First-principles data

* monoclinic K₂CaZn₂Se₄ (C2/m, No. 12): r²SCAN+rVV10 shifted to the HSE06 gap refractive index at 589 nm at 3° to the c axis 2.29, refractive index nb at 589 nm 2.33, RI at 589 nm (almost normal to the bc plane) 2.34
* triclinic Na₂Ag₃F₈ (P1̄, No. 2): r²SCAN shifted to the HSE06 gap refractive index at 589 nm at 42° to the c axis 1.57, refractive index at 589 nm for light polarized at 34° to a 1.68, principal refractive index at 589 nm (24° from b) 1.80
* orthorhombic Na₂InMoF₈ (Cmmm, No. 65): r²SCAN+U shifted to the HSE06 gap refractive index for 589 nm light polarised parallel to the a-axis 1.52, refractive index nb at 589 nm 1.47, index of refraction along c at a wavelength of 589 nm 1.52
* orthorhombic Au₃NbTe₂Se₂ (Cmm2, No. 35): r²SCAN+rVV10 shifted to the HSE06 gap refractive index for 589 nm light polarised parallel to the a-axis 4.09, refractive index nb at 589 nm 4.11, index of refraction along c at a wavelength of 589 nm 4.10
* Li2Pb3Se4 (C2/m): r²SCAN+rVV10 shifted to the HSE06 gap 589 nm index of refraction with vibration direction nearly normal to (001) 3.95, refractive index nb at 589 nm 4.22, refractive index at 589 nm for light polarized at 3° to a 4.29
* hexagonal GdScH₂Cl₄ (P6̄m2, No. 187): r²SCAN+rVV10 shifted to the HSE06 gap no(589 nm) 2.17, index of refraction along c at a wavelength of 589 nm 1.98
* tetragonal NH₄PdCl₃ (P4̄m2, No. 115): r²SCAN shifted to the HSE06 gap no(589 nm) 8.64, index of refraction along c at a wavelength of 589 nm 9.30
* wurtzite-stannite Ag₂HgSnS₄: r²SCAN+rVV10 shifted to the HSE06 gap refractive index for 589 nm light polarised parallel to the a-axis 2.63, refractive index nb at 589 nm 2.80, index of refraction along c at a wavelength of 589 nm 2.79
* tetragonal KClF (I4/mmm, No. 139): r²SCAN shifted to the HSE06 gap no(589 nm) 1.46, index of refraction along c at a wavelength of 589 nm 2.09
* monoclinic NaCdSbS₃ (C2/c, No. 15): r²SCAN shifted to the HSE06 gap refractive index nb at 589 nm 2.75, refractive index at 589 nm at 3° to the c axis 2.76, RI at 589 nm (almost normal to the bc plane) 2.89
* rhombohedral Na₂CaHgF₆ (R3, No. 146): r²SCAN shifted to the HSE06 gap no(589 nm) 1.49, index of refraction along c at a wavelength of 589 nm 1.48
* triclinic C₁₀H₁₄Cu₂N₄O₈ (P1̄, No. 2): r²SCAN+rVV10 shifted to the HSE06 gap refractive index at 589 nm for light polarized at 25° to a 1.55, principal refractive index at 589 nm (35° from b) 1.83, refractive index at 589 nm at 46° to the c axis 1.85
* orthorhombic Mg₂GeSiN₄ (Pmn2₁, No. 31): r²SCAN shifted to the HSE06 gap refractive index for 589 nm light polarised parallel to the a-axis 2.11, refractive index nb at 589 nm 2.05, index of refraction along c at a wavelength of 589 nm 2.08
* tetragonal TlGa₂I₃ (I4/mmm, No. 139): r²SCAN+rVV10 shifted to the HSE06 gap no(589 nm) 3.01, index of refraction along c at a wavelength of 589 nm 3.03
* Ba2Mg12Sn7 (P-3): r²SCAN shifted to the HSE06 gap no(589 nm) 5.06, index of refraction along c at a wavelength of 589 nm 5.49
* monoclinic SrReN₃ (C2/c, No. 15): r²SCAN shifted to the HSE06 gap refractive index at 589 nm for light polarized at 8° to a 2.56, refractive index nb at 589 nm 2.58, 589 nm index of refraction with vibration direction nearly normal to (001) 2.80
* orthorhombic RbSrBr₂Cl (Cmcm, No. 63): r²SCAN+rVV10 shifted to the HSE06 gap refractive index for 589 nm light polarised parallel to the a-axis 1.72, refractive index nb at 589 nm 1.71, index of refraction along c at a wavelength of 589 nm 1.69
* triclinic Sr₂P₄O₁₂·6H₂O (P1̄, No. 2): r²SCAN shifted to the HSE06 gap RI at 589 nm (almost normal to the bc plane) 1.54, refractive index at 589 nm at 8° to the c axis 1.54, principal refractive index at 589 nm (15° from b) 1.56
* orthorhombic Cs₂MgPo₂ (Ibam, No. 72): r²SCAN shifted to the HSE06 gap + spin-orbit coupling refractive index for 589 nm light polarised parallel to the a-axis 2.56, refractive index nb at 589 nm 2.56, index of refraction along c at a wavelength of 589 nm 2.68
* tetragonal MgHfNi₂Bi₂ (I4̄2d, No. 122): r²SCAN shifted to the HSE06 gap no(589 nm) 4.37, index of refraction along c at a wavelength of 589 nm 4.14
* rhombohedral RbAg₂Zn₂Br₇ (R32, No. 155): r²SCAN+rVV10 shifted to the HSE06 gap no(589 nm) 1.72, index of refraction along c at a wavelength of 589 nm 1.63
* triclinic K₂MoBrCl₆ (P1, No. 1): r²SCAN+U+rVV10 shifted to the HSE06 gap refractive index at 589 nm for light polarized at 7° to a 1.89, principal refractive index at 589 nm (29° from b) 1.98, 589 nm index of refraction with vibration direction nearly normal to (001) 2.29
* monoclinic C₇H₆CdN₄S₂ (P2₁/c, No. 14): r²SCAN+rVV10 shifted to the HSE06 gap refractive index at 589 nm for light polarized at 8° to a 1.79, 589 nm index of refraction with vibration direction nearly normal to (001) 1.87, refractive index nb at 589 nm 2.00
* monoclinic LiAmW₂O₈ (P2/c, No. 13): r²SCAN shifted to the HSE06 gap refractive index nb at 589 nm 2.04, RI at 589 nm (almost normal to the bc plane) 2.05, refractive index at 589 nm at 4° to the c axis 2.18